{"compound": "intermetallic CoNi5 (010) surface", "space_group": "Cmmm, no. 65", "system": "10.4 Å thin film", "method": "r²SCAN+rVV10", "magnetic moment [μB/atom]": 0.93}